Calculated properties

crystal  symmetry  functional  bulk modulus [GPa]
Co1 Ni7  P2_1/m, No. 11  DFT (r2SCAN)  217